PbSeO3, two-dimensional crystal, in-plane ε_xx = ε_yy = -1.5% by WC → calculated band gap 3.79 eV